First-principles data

Crystal; System; Method; Remark; Result
coincidence interface of Mo(110) with Ta-terminated WC-type TaN(0001); coincidence-site match of 15:14 surface cells, θ = 0.4°, TaN strain 1.4%, -0.7%; DFT (r2SCAN); "this method missed its lab check; an idealized interface"; work of adhesion 5.80 J m-2
the fcc Ir(111) / C54 TiSi2(001) junction; listed from the bottom up, matched at 3:1 surface cells, strained by up to 0.7%, close-packed rows parallel, with a the shortest axis and c the longest; DFT (r2SCAN); "this method missed its lab check; an idealized interface"; W_adh, TiSi₂ on Ir 5.16 J m-2
fcc Ir(111)/hcp Ti(0001)/fcc Ir(111) heterostructure with an Ti thickness of 4 atomic planes; lowest layer named first, shared in-plane supercell holding 16:13:16 surface cells, peak strain 1.8%, angle between close-packed rows across the lower interface 14°, across the upper 14°, metal on the two sides in twinned orientations; DFT (PBEsol); "the same calculation in r2SCAN missed its lab check; an idealized interface"; adhesion energy per unit area between the Ti and the upper Ir 5.81 J m-2
fcc Cu/CsCl-type RuAl interface with (111)/(110) orientation; bottom-to-top order, 12:5 surface-cell match, maximum strain 1.9%, 5° twist between close-packed rows of successive crystals; RPBE; "the same calculation in r2SCAN missed its lab check; an idealized interface"; W_adh, RuAl on Cu 2.57 J m-2
hcp Ru(0001) / B20 PdAl(001) junction; bottom-to-top order, 15:4 surface-cell match, maximum strain 1%, 7° twist between close-packed rows of successive crystals; RPBE; "the same calculation in r2SCAN missed its lab check; an idealized interface"; W_adh, PdAl on Ru 2.40 J m-2
coherent interface of Rh(111) with Ru(0001); domain matching at 1:1 surface unit cells, 0° twist, Ru carrying strains of -0.6% and -0.6%; DFT (PBEsol); "the same calculation in r2SCAN missed its lab check; an idealized interface"; work of adhesion 5.48 J m-2
C11b MoSi2(110) / C11b WSi2(110) junction; layers bottom-up, max. strain 0.2%, close-packed directions parallel; RPBE; "the same calculation in r2SCAN missed its lab check; an idealized interface"; work of adhesion per unit area for WSi₂ atop MoSi₂ 4.12 J m-2
the bcc Mo(110) / 4 atomic planes of bcc W(110) / bcc Mo(110) junction; listed from the bottom up, strained by up to 0.4%, close-packed rows parallel; DFT (PBEsol); "the same calculation in r2SCAN missed its lab check; an idealized interface"; adhesion energy per unit area between the W and the upper Mo 6.70 J m-2
the fcc Ir(111) / one sheet of 2H-TaS2 / fcc Ir(111) junction; listed from the bottom up, matched at 13:9:13 surface cells, strained by up to 1%, each crystal's close-packed rows turned from the last one's by 14° then 14°, the two leads twinned, taking the sheet's zigzag rows; rev-vdW-DF2; "the same calculation in r2SCAN missed its lab check; an idealized interface"; work of adhesion (between the 2H-TaS2 and the upper Ir) 1.47 J/m²
bcc W(110) / 6 atomic planes of Ta-terminated anti-CdI2-type Ta2N(0001) / bcc W(110) junction; stack given from the bottom up, 9/8/9 in-plane cell matching, maximum strain 2.1%, parallel close-packed rows; DFT (PBEsol); "the same calculation in r2SCAN missed its lab check; an idealized interface"; work of adhesion between the Ta₂N and the upper W 6.29 J m-2
hcp Ru(0001) / C2/m Al8Mo3(010) junction; bottom-to-top order, 14:1 surface-cell match, maximum strain 2.4%, 9° twist between close-packed rows of successive crystals; RPBE; "the same calculation in r2SCAN missed its lab check; an idealized interface"; W_adh, Al₈Mo₃ on Ru 3.54 J m-2
bcc Mo(110) / 9 atomic planes of O-terminated monoclinic MoO2(010) / hcp Ru(0001) junction; layers given from bottom to top, coincidence supercell of 23:6:27 surface cells, strain ≤ 4%, close-packed directions rotated by 5° then 24° from one crystal to the next; DFT (r2SCAN); "this method missed its lab check; an idealized interface; a layer is distorted or partly rebuilt; a lower structure may exist"; "adhesion energy Wad between the bottom Mo and the MoO₂ film 2.58 J m-2; work of adhesion between the MoO₂ and the upper Ru 1.48 J m-2"